Calculated properties

## monoclinic HfO2 (P21/c), interstitial Mo, charge -3, spin 1/2, about C1 symmetry, nucleus: Mo with 4 O at 2.10 to 2.23 Å and 6 Hf at 2.55 to 2.75 Å, part of the defect and with the most spin
r2SCAN on HSE06 geometries results
remark: not checked against measurements; this charge is never the stable one
quadrupole coupling eQVzz/h of ⁹⁵Mo: -7.89 MHz

## diamond cubic silicon, Mo_Si, charge 0, spin 1, about Td symmetry, nucleus: Mo with 4 Si at 2.44 to 2.45 Å, part of the defect and with the most spin
r2SCAN on HSE06 geometries results
remark: not checked against measurements
quadrupole coupling eQVzz/h of ⁹⁵Mo: 0.00 MHz